Formula & Symmetry & System & Method & Remark & Workfunction [eV] \\
\hline
NbW6Mo5 & Immm & (001) surface, 13.4 Å film & HSE06 & - & 4.71 \\
AuAsTe (100) & No. 12 & 17.2 Å slab & PBEsol & - & 4.51 \\
TaRu3Al2 & P4/mmm & (110) surface, 4.3 Å film & mBEEF & - & 4.76 \\
Hf-Rh-Cu compound Hf$_{3}$RhCu$_{2}$ & No. 123 & (101) slab, 9.2 Å slab & HSE12 & - & 3.74 \\
PtN2 & - & (001) film, about 12 Å thick, with P for the outermost N & TM & - & 5.08 \\
SiTe & - & Si-site Ga (GaSi) in a sheet, 1 out of 18 & PBEsol & doubtful & 4.46 \\
Ag-Cu compound Ag$_{5}$Cu$_{3}$ & No. 107 & (100) slab, 7.9 Å slab & HSE06 & - & 4.04 \\
strontium platinum copper silicide SrPt$_{2}$CuSi$_{2}$ & No. 164 & (10$\bar{1}$0) slab, 10.8 Å slab & r2SCAN+SOC & - & 4.52 \\
indium gallium telluride In$_{2}$GaTe$_{3}$ & No. 139 & (110) slab, 12.1 Å slab & r2SCAN & - & 4.53 \\
La-Y-In compound LaY$_{3}$In$_{2}$ & No. 26 & (110) slab, 4.7 Å slab & HSE06 & - & 3.41 \\
W-Mo compound W$_{5}$Mo$_{3}$ & No. 155 & (10$\bar{1}$0) slab, 10.2 Å slab & PBEsol & - & 4.47 \\
BaPt4Si4 & I4/m & (100) surface, 16.9 Å film & HSEsol & - & 4.21 \\